{"compound": "Zr4CoGa", "space_group": "P4/mcc", "system": "neutral Co vacancy, 24-atom cell", "method": "DFT-r2SCAN", "DOS near EF (about ±0.4 eV) [states/eV per atom]": 1.216}
{"compound": "zinc-blende silicon carbide", "system": "vanadium-for-silicon substitution, on 1 of 27 sublattice sites", "method": "WC", "remark": "doubtful: it includes the strain energy of another functional's geometry", "ΔE_sub [eV]": 2.39}
{"compound": "rhombohedral ordered ZnS₀.₅Te₀.₅", "space_group": "R3m, no. 160", "system": "P_S defect (site 1 of 2), on 1 of 8 sublattice sites", "method": "DFT-HSE06", "calculated largest gap near EF [eV]": 1.500, "calculated highest occupied to lowest unoccupied eigenvalue gap [eV]": 0.000, "observed": "undoped ZnS0.5Te0.5 (alloy): band gap = 2.36 eV"}
{"compound": "tetragonal CaSc₂Pt₃", "space_group": "P4/mmm, no. 123", "system": "Co_Pt defect (14-fold site), on 1 of 12 sublattice sites", "method": "DFT-HSE06", "ΔE_sub [eV]": 2.74}
{"compound": "tetragonal Pd₂Al", "space_group": "I4/mmm, no. 139", "system": "(100) surface plane, thickness t = 13.2 Å", "method": "PET-MAD-S 1.6 (machine-learned potential)", "surface energy per unit area [J/m²]": 1.98}
{"compound": "LaNi2SbN", "space_group": "Cmcm", "system": "(100) surface, 7.5 Å film", "method": "DFT-r2SCAN", "nearest-neighbor distance averaged over all atoms [angstrom]": 2.112, "slab thickness d between the centres of the outermost atoms [angstrom]": 6.508, "minimum nearest-neighbour distance [angstrom]": 1.755}
{"compound": "rhombohedral PdAu₂", "space_group": "R3̄m, no. 166", "system": "(101̄1) surface plane, thickness t = 13.5 Å", "method": "AM05", "remark": "doubtful", "DOS near EF (about ±0.2 eV) [states/eV per atom]": 0.489}
{"compound": "Sc3GeS2", "space_group": "P-3m1", "system": "Ta substituting for Sc (next to 6 S), 3.7% Ta", "method": "DFT-PBEsol", "DOS near EF (about ±0.4 eV) [states/eV per atom]": 0.477}
{"compound": "tetragonal CaY₈", "space_group": "I4/mmm, no. 139", "system": "neutral V_Y defect (next to 2 Ca and 10 Y), 27 atoms per supercell", "method": "DFT-HSE06", "DOS near EF (about ±0.4 eV) [states/eV per atom]": 1.376}
{"compound": "rhombohedral SrSc₂FeO₆", "space_group": "R3̄, no. 148", "system": "Co_Fe defect, on 1 of 4 sublattice sites", "method": "DFT-PBEsol", "remark": "doubtful", "ΔE_sub [eV]": 0.80}
{"compound": "hexagonal Nb₄SnC₂S", "space_group": "P6̄m2, no. 187", "system": "neutral V_Sn defect, 32 atoms per supercell", "method": "optB88-vdW", "DOS near EF (about ±0.4 eV) [states/eV per atom]": 0.469}
{"compound": "Mg4La2PtAg", "space_group": "Amm2", "system": "neutral La vacancy (next to 3 Ag and 10 Mg), 32-atom cell, from the pure elements", "method": "DFT-r2SCAN", "energy of formation [eV]": 2.02}
{"compound": "L12 Mn₃Ge", "space_group": "Pm3̄m, no. 221", "system": "Fe_Mn defect, on 1 of 24 sublattice sites", "method": "DFT-PBEsol", "DOS near EF (about ±0.4 eV) [states/eV per atom]": 1.137, "spin polarization near the Fermi level [%]": 46.46, "total magnetization of the cell [Bohr magnetons]": 41.08, "highest spin magnetic moment among all atomic sites [Bohr magnetons]": 1.878}
{"compound": "HfZr4C5", "space_group": "C2/m", "method": "DFT-r2SCAN", "DOS near EF (about ±0.4 eV) [states/eV per atom]": 0.137}
{"compound": "monoclinic Na₂MnTiS₄", "space_group": "P2/m, no. 10", "system": "Ag_Mn defect, on 1 of 4 sublattice sites", "method": "DFT-r2SCAN", "unit-cell edge length a [angstrom]": 6.486, "b lattice parameter [angstrom]": 3.602, "cell parameter along the c axis [angstrom]": 6.853, "average distance from the dopant site to its 6 nearest neighbors [angstrom]": 2.631, "lattice volume change on a per-atom basis [%]": 1.018}
{"compound": "trigonal PbSi₅Ge₆", "space_group": "P3m1, no. 156", "system": "Bi_Ge defect (site 2 of 6), on 1 of 18 sublattice sites", "method": "SG4", "DOS near EF (about ±0.4 eV) [states/eV per atom]": 0.269}